At the r2SCAN level, the (110) facet of intermetallic Fe5Ni in Cmmm, #65 shows a surface formation energy of 2.60 J/m2. According to r2SCAN, the (102) surface of Zr2Ti3Si4 in P21/c has a surface formation energy of 2.15 J/m2. According to r2SCAN, the (115) facet of Ti2GaSi3 (titanium gallium silicide) in Amm2, #38 has a surface formation energy of 1.76 J/m2. According to r2SCAN, the (132) facet of intermetallic Mn6Co5Ga in Cmmm, #65 has a surface formation energy of 2.15 J/m2. At the r2SCAN+rVV10 level, the (11-21) facet of SrZn4Te5 (strontium zinc telluride) in P3m1, #156 shows a surface formation energy of 0.29 J/m2. According to PBEsol, the (0001) facet of NaPt3B (sodium platinum boride) in P6/mmm, #191 has a surface formation energy of 1.40 J/m2. According to r2SCAN, the (100) facet of intermetallic PdCd in P4/mmm, #123 has a surface formation energy of 1.30 J/m2. At the LDA level, the (10-12) facet of Ni2SnSe3 (nickel tin selenide) in P-3m1, #164 (no spin) shows a surface formation energy of 0.56 J/m2. According to r2SCAN, the (103) facet of DyIr2Si2 (dysprosium iridium silicide) in I4/mmm, #139 has a surface formation energy of 1.89 J/m2. According to r2SCAN, the (51-1) facet of intermetallic Fe8Ni in C2/m, #12 has a surface formation energy of 2.66 J/m2. According to PBEsol, the (110) facet of ThRu2B2 (thorium ruthenium boride) in Fddd, #70 has a surface formation energy of 2.12 J/m2. According to r2SCAN, the (110) facet of BiThTe (bismuth thorium telluride) in P4/nmm, #129 has a surface formation energy of 0.58 J/m2. At the r2SCAN level, the (10-1) surface of Zn12Ge5O21(SO3) in P1 shows a surface formation energy of 0.91 J/m2. At the r2SCAN+rVV10 level, the (101) facet of InSbSe in Pm, #6 (remark: may be polar) shows a surface formation energy of 0.42 J/m2. According to r2SCAN, the (102) facet of ScPd7Si2 (scandium palladium silicide) in I4/mmm, #139 has a surface formation energy of 1.61 J/m2. According to r2SCAN, the (111) surface of TbRuGa3 in Pm-3m has a surface formation energy of 1.54 J/m2. According to r2SCAN, the (201) facet of intermetallic La2Ni9Al in Cmmm, #65 has a surface formation energy of 1.83 J/m2. At the r2SCAN+rVV10 level, the (01-15) facet of SrSn3Te4 (strontium tin telluride) in R-3m, #166 shows a surface formation energy of 0.37 J/m2. At the r2SCAN+rVV10 level, the (211) facet of YPt2Ge (yttrium platinum germanide) in Pnma, #62 shows a surface formation energy of 1.55 J/m2. According to r2SCAN, the (100) facet of BaZn2O3 (barium zinc oxide) in Cmc21, #36 has a surface formation energy of 0.83 J/m2. According to r2SCAN+rVV10, the (110) facet of Cs3TeF in Pm-3m, #221 has a surface formation energy of 0.29 J/m2. According to r2SCAN, the (103) facet of PrPdSb2 (praseodymium palladium antimonide) in P4/nmm, #129 has a surface formation energy of 0.80 J/m2. According to r2SCAN, the (110) facet of In(TeO3)F in P21/m, #11 has a surface formation energy of 0.59 J/m2. At the r2SCAN level, the (01-12) surface of Ca4FeO6 in R-3c shows a surface formation energy of 0.93 J/m2.